Relaxed structures from a DFT study of F on O's site in a stack of amorphous Al2O3 between Ru(0001) electrodes

They can include metastable forms and reference structures, such as a clean host or a free molecule. Learned potentials proposed many of the starting structures, and made any amorphous part.

A periodic cell (Al56FO83Ru75), relaxed in HSE06:
215
Lattice="9.7515 0 0 0.3751 9.7442 0 0.039 -0.5959 27.3026" pbc="T T T"
Ru 6.68 3.587 0.007
Ru 4.757 5.496 0.034
Ru 7.484 6.229 0.034
Ru 8.202 8.839 0.038
Ru 3.322 0.375 0.088
Ru 5.952 0.983 0.121
Ru 8.542 1.652 0.077
Ru 1.451 2.302 0.109
Ru 3.987 2.898 0.084
Ru 9.33 4.208 0.063
Ru 2.134 4.97 0.095
Ru 0.319 6.772 0.087
Ru 2.948 7.509 0.064
Ru 5.506 8.181 0.097
Ru 7.436 0.557 2.11
Ru 0.29 1.2 2.094
Ru 5.543 2.54 2.116
Ru 8.165 3.162 2.076
Ru 3.67 4.448 2.129
Ru 6.306 5.115 2.058
Ru 8.928 5.752 2.116
Ru 1.798 6.423 2.102
Ru 4.418 7.04 2.097
Ru 7.054 7.711 2.083
Ru 9.68 8.351 2.092
Ru 2.538 9.02 2.087
Ru 5.172 9.653 2.105
Ru 2.928 1.873 2.159
Ru 1.016 3.802 2.163
Ru 3.278 0.339 4.22
Ru 5.933 1.015 4.227
Ru 8.559 1.648 4.223
Ru 4.061 2.939 4.233
Ru 6.672 3.597 4.223
Ru 9.281 4.241 4.249
Ru 2.165 4.888 4.231
Ru 4.818 5.547 4.217
Ru 7.417 6.189 4.234
Ru 0.276 6.837 4.223
Ru 2.927 7.512 4.204
Ru 5.55 8.131 4.216
Ru 8.184 8.792 4.22
Ru 1.045 9.445 4.241
Ru 1.426 2.282 4.259
Ru 4.785 -0.096 6.298
Ru 7.412 0.576 6.345
Ru 5.57 2.499 6.345
Ru 3.667 4.459 6.337
Ru 1.777 6.41 6.308
Ru 4.417 7.031 6.343
Ru 0.275 1.21 6.38
Ru 2.914 1.841 6.387
Ru 8.165 3.153 6.399
Ru 1.027 3.794 6.374
Ru 6.301 5.09 6.351
Ru 8.921 5.748 6.365
Ru 7.036 7.684 6.358
Ru 9.676 8.338 6.353
Ru 2.537 9.012 6.365
Ru 4.039 2.971 8.344
Ru 8.222 8.757 8.35
Ru 3.338 0.304 8.385
Ru 5.848 0.918 8.363
Ru 8.543 1.558 8.423
Ru 1.435 2.259 8.43
Ru 6.611 3.588 8.439
Ru 9.314 4.296 8.44
Ru 2.204 4.907 8.367
Ru 4.779 5.555 8.36
Ru 7.445 6.161 8.415
Ru 10.021 6.839 8.393
Ru 2.893 7.428 8.351
Ru 5.499 8.154 8.377
Ru 1.037 9.416 8.373
O 4.789 -0.154 9.886
O 8.598 1.148 10.484
O 6.227 3.427 10.48
Al 2.631 3.987 10.611
Al 7.921 7.311 10.729
O 1.53 2.474 11.001
O 9.07 4.233 11.022
Al 9.515 2.49 11.09
Al 7.286 4.602 11.175
O 7.257 8.804 11.41
O 6.711 6.228 11.602
Al 5.184 -0.116 11.65
O 3.922 3.47 11.787
Al 7.815 0.523 11.97
O 1.986 5.024 11.969
O 9.215 6.834 12.092
O 3.724 0.767 12.25
Al 5.593 2.907 12.164
Al 0.273 5.258 12.156
O 6.214 1.256 12.271
Al 2.332 1.763 12.414
O 9.067 2.02 12.773
O 7.011 3.818 12.808
O 4.971 8.388 12.906
Al 5.894 6.901 13.003
F 4.469 5.847 13.053
O 1.538 0.389 13.251
Al 3.245 4.387 13.257
O 8.972 9.313 13.3
Al 3.601 9.433 13.648
O 9.558 4.57 13.741
Al 8.862 7.62 13.677
O 2.325 2.882 13.772
Al 9.69 0.747 14.042
Al 8.21 3.304 14.08
O 7.183 7.224 14.224
O 4.709 3.501 14.266
O 2.483 5.341 14.643
O 0.342 7.073 14.871
O 3.179 8.214 15.018
O 3.731 0.771 15.108
O 8.518 1.74 15.102
Al 0.719 5.29 15.08
Al 3.369 2.538 15.2
Al 3.545 6.496 15.43
O 7.345 4.125 15.471
O 0.495 -0.054 15.591
O 5.244 6.066 15.602
Al 5.561 4.226 15.77
Al 6.706 7.435 15.972
Al 1.212 8.02 16.129
O 1.928 2.335 16.412
O 7.921 8.764 16.432
Al 3.856 9.33 16.366
Al 7.717 0.819 16.475
O 9.789 4.793 16.541
O 4.011 3.586 16.609
O 2.497 6.774 16.844
O 5.268 8.396 16.849
Al 0.866 1.065 16.895
O 6.224 1.55 16.897
Al 8.13 4.641 17.066
O 7.526 6.425 17.29
O 2.11 -0.174 17.571
O 6.269 4.132 17.653
O 0.439 8.057 17.741
O 9.061 1.251 17.756
Al 2.72 3.091 17.81
Al 8.501 7.719 18.132
Al 5.644 2.442 18.242
Al 2.975 6.251 18.433
Al 5.594 7.964 18.528
O 3.892 1.915 18.605
O 4.738 6.393 18.574
O 8.633 4.01 18.802
O 2.57 4.622 18.845
O 1.221 2.56 18.987
O 7.185 8.581 19.01
Al 1.53 8.77 18.997
Al 5.748 5.061 19.055
Al 9.157 2.298 19.235
O 6.76 1.654 19.598
O 2.558 7.458 19.606
O 9.011 6.827 19.789
O 4.896 8.964 19.766
O 5.189 3.662 19.898
Al 1.648 3.839 20.148
Al 3.45 1.453 20.244
Al 8.519 5.149 20.24
O 6.728 5.847 20.239
O 10.062 9.168 20.18
Al 6.177 0.032 20.26
O 2.257 0.174 20.507
Al 6.3 2.828 20.914
Al 3.578 8.264 20.861
O 9.443 1.845 21.058
O 2.758 2.891 21.139
Al 8.914 8.079 21.112
O 7.799 3.79 21.176
O 0.54 4.759 21.165
O 4.894 1.101 21.262
O 7.273 -0.425 21.581
Al 0.722 0.387 21.583
O 4.878 7.327 21.828
Al 6.309 6.265 21.912
O 7.974 6.796 22.327
O 2.585 8.074 22.343
Al 8.435 2.624 22.39
O 6.507 2.408 22.618
O 9.892 8.821 22.608
Al 2.665 2.737 22.886
O 1.663 1.294 23.034
Al 0.605 4.811 22.966
Al 5.055 0.966 23.061
O 5.938 5.08 23.161
Al 7.955 -0.149 23.371
Al 4.127 7.756 23.438
O 4.227 2.454 23.583
O 9.111 3.785 23.58
O 2.152 4.247 23.589
O 3.791 -0.197 23.697
O 8.666 1.416 23.729
O 0.403 6.357 23.747
Al 1.464 7.773 23.692
Al 5.666 3.473 23.928
O 6.292 0.216 23.973
Al 8.463 6.711 24.057
O 2.974 6.758 24.388
O 5.631 7.446 24.394
Al 2.297 0.415 24.48
O 8.274 8.321 24.699
Al 8.556 2.717 25.036
Al 5.918 5.818 24.96
O 1.538 8.952 24.993
Al 2.883 5.123 25.079
O 6.809 3.046 25.187
O 4.632 4.605 25.152
O 7.643 5.717 25.198
Al 6.546 8.758 25.242
O 2.825 1.311 25.884
Ru 1.103 8.839 27.292

A periodic cell (Al56O84Ru75), relaxed in HSE06:
215
Lattice="9.7515 0 0 0.3751 9.7442 0 0.039 -0.5959 27.3026" pbc="T T T"
Ru 9.331 4.232 0.043
Ru 4.75 5.506 0.02
Ru 7.495 6.248 0.016
Ru 2.949 7.533 0.036
Ru 8.205 8.863 0.009
Ru 3.325 0.398 0.067
Ru 5.952 1.003 0.101
Ru 8.549 1.681 0.052
Ru 1.447 2.327 0.088
Ru 3.987 2.923 0.062
Ru 2.136 4.989 0.085
Ru 0.322 6.795 0.064
Ru 5.492 8.22 0.074
Ru 6.309 5.146 2.035
Ru 7.442 0.581 2.085
Ru 0.295 1.225 2.073
Ru 2.933 1.9 2.138
Ru 5.545 2.565 2.093
Ru 8.173 3.185 2.055
Ru 1.022 3.828 2.142
Ru 3.675 4.474 2.105
Ru 8.933 5.783 2.088
Ru 1.803 6.452 2.079
Ru 4.419 7.066 2.075
Ru 7.06 7.737 2.056
Ru 9.684 8.376 2.071
Ru 2.541 9.046 2.063
Ru 5.176 9.679 2.08
Ru 3.286 0.373 4.198
Ru 5.943 1.042 4.203
Ru 8.564 1.674 4.196
Ru 1.441 2.311 4.237
Ru 4.063 2.972 4.211
Ru 6.681 3.628 4.183
Ru 9.289 4.277 4.213
Ru 2.178 4.918 4.209
Ru 4.82 5.581 4.195
Ru 7.429 6.225 4.209
Ru 0.283 6.87 4.2
Ru 2.94 7.539 4.181
Ru 5.557 8.161 4.195
Ru 8.191 8.82 4.195
Ru 1.054 9.473 4.216
Ru 4.792 -0.059 6.273
Ru 7.42 0.604 6.322
Ru 0.29 1.242 6.349
Ru 5.585 2.536 6.312
Ru 8.188 3.185 6.343
Ru 3.674 4.495 6.322
Ru 6.308 5.123 6.299
Ru 8.938 5.781 6.329
Ru 1.788 6.442 6.29
Ru 4.424 7.073 6.333
Ru 7.043 7.714 6.349
Ru 9.689 8.373 6.337
Ru 2.542 9.042 6.346
Ru 2.926 1.878 6.371
Ru 1.038 3.835 6.351
Ru 5.852 0.962 8.336
Ru 4.074 3.001 8.332
Ru 6.645 3.633 8.341
Ru 4.8 5.593 8.337
Ru 2.903 7.465 8.332
Ru 8.205 8.796 8.332
Ru 3.33 0.339 8.363
Ru 8.566 1.6 8.388
Ru 1.44 2.307 8.403
Ru 9.321 4.32 8.4
Ru 2.211 4.936 8.358
Ru 7.457 6.225 8.368
Ru 0.286 6.855 8.367
Ru 5.512 8.202 8.36
Ru 1.059 9.46 8.351
O 4.754 -0.073 9.876
O 6.176 3.483 10.204
O 8.637 1.108 10.43
Al 2.628 4.018 10.63
Al 7.769 7.184 10.763
O 1.533 2.495 11.005
Al 9.502 2.473 11.076
O 8.886 4.168 11.067
Al 7.06 4.425 11.332
O 7.263 8.784 11.299
Al 5.23 -0.081 11.605
O 6.543 6.116 11.629
Al 7.858 0.47 11.925
O 3.922 3.614 11.868
O 1.815 5.035 11.93
O 9.039 6.756 12.114
Al 9.849 5.194 12.178
O 6.29 1.208 12.277
O 3.91 1.058 12.432
Al 2.333 1.827 12.441
O 9.081 1.935 12.744
Al 5.276 2.632 12.739
O 4.899 8.448 12.728
O 6.848 3.622 12.882
Al 5.652 6.845 12.995
O 1.599 0.38 13.173
Al 3.056 4.574 13.22
O 8.981 9.232 13.253
O 4.243 5.93 13.453
Al 3.27 -0.287 13.654
Al 8.703 7.571 13.695
O 2.328 2.936 13.787
O 9.419 4.486 13.767
Al 9.709 0.661 13.992
Al 8.124 3.196 14.132
O 7.003 7.22 14.207
O 4.821 3.167 14.406
O 2.287 5.263 14.723
O 9.945 7.001 14.869
O 3.268 8.167 14.903
O 8.51 1.626 15.078
Al 0.576 5.222 15.109
O 3.65 0.725 15.172
Al 3.305 2.495 15.239
Al 3.594 6.399 15.169
O 0.529 -0.15 15.537
O 7.311 4.012 15.573
O 5.233 5.948 15.807
Al 5.525 4.135 15.864
Al 6.608 7.31 15.999
Al 1.142 7.901 16.101
Al 3.8 9.18 16.346
O 1.858 2.314 16.423
O 7.915 8.658 16.427
Al 7.722 0.709 16.462
O 3.937 3.556 16.609
O 9.732 4.764 16.608
O 2.542 6.829 16.74
Al 0.866 0.978 16.853
O 6.226 1.439 16.853
O 5.264 8.356 16.873
Al 8.089 4.588 17.137
O 7.486 6.354 17.333
O 2.097 -0.193 17.584
O 9.074 1.195 17.745
O 0.418 8.001 17.725
Al 2.666 3.09 17.813
O 6.17 4.004 17.797
Al 8.471 7.675 18.116
Al 5.625 2.293 18.182
Al 2.97 6.268 18.337
Al 5.605 7.906 18.545
O 4.713 6.366 18.609
O 3.891 1.972 18.655
O 8.615 3.953 18.828
O 2.531 4.651 18.806
O 1.238 2.572 19.011
O 7.188 8.575 19.019
Al 1.507 8.733 18.97
Al 9.215 2.273 19.214
Al 5.627 4.999 19.161
O 6.612 1.665 19.614
O 2.546 7.439 19.573
O 9.008 6.804 19.783
O 4.891 8.919 19.767
Al 1.656 3.888 20.146
O 5.026 3.817 20.244
Al 8.492 5.133 20.234
O 6.727 5.853 20.208
O 10.052 9.154 20.161
Al 6.12 0.011 20.276
Al 3.412 1.479 20.277
O 2.247 0.166 20.515
Al 3.56 8.242 20.843
Al 6.241 2.86 20.943
O 9.408 1.823 21.04
Al 8.889 8.074 21.079
O 2.686 2.889 21.167
O 7.763 3.796 21.195
O 0.517 4.76 21.167
O 4.821 1.042 21.301
O 7.263 -0.421 21.569
Al 0.708 0.374 21.563
Al 6.289 6.229 21.881
O 4.873 7.314 21.853
O 7.94 6.799 22.323
O 2.577 8.053 22.341
Al 8.412 2.611 22.372
O 6.479 2.386 22.626
O 9.877 8.81 22.594
Al 2.632 2.731 22.903
O 1.635 1.283 23.044
Al 0.583 4.807 22.961
Al 5.007 0.948 23.074
O 5.94 5.076 23.175
Al 7.934 -0.156 23.341
Al 4.11 7.748 23.449
O 4.196 2.446 23.603
O 9.096 3.769 23.573
O 2.127 4.247 23.603
O 3.763 -0.215 23.738
O 8.641 1.405 23.718
O 0.385 6.353 23.744
Al 1.44 7.775 23.678
Al 5.645 3.455 23.912
O 6.269 0.2 23.952
Al 8.448 6.718 24.038
O 2.947 6.766 24.409
Al 2.264 0.409 24.485
O 5.587 7.439 24.472
O 8.262 8.325 24.693
Al 5.925 5.788 24.921
Al 8.537 2.704 25.014
O 1.502 8.946 24.996
Al 2.865 5.124 25.068
O 6.795 3.061 25.18
O 4.616 4.611 25.154
O 7.642 5.731 25.198
Al 6.543 8.768 25.231
O 2.812 1.32 25.876
Ru 6.72 3.017 27.292
Ru 1.101 8.861 27.268
